r²SCAN predicts that CdZn₂O₃ in Cm has a shortest Cd–neighbor distance in the first coordination shell of 2.169 Å and a first-shell Cd bond distance (max.) of 2.208 Å.

r²SCAN predicts that Pb₃Cd₂Se₅ in C2/m has a shortest Cd–neighbor distance in the first coordination shell of 2.767 Å and a first-shell Cd bond distance (max.) of 3.038 Å.

r²SCAN predicts that MgCd₂Se₃ in P2₁ has a shortest Cd–neighbor distance in the first coordination shell of 2.652 Å and a first-shell Cd bond distance (max.) of 2.662 Å.

r²SCAN gives Cd₃ZnTe₄ in Cm a shortest Cd–neighbor distance in the first coordination shell of 2.804 Å and a first-shell Cd bond distance (max.) of 2.856 Å.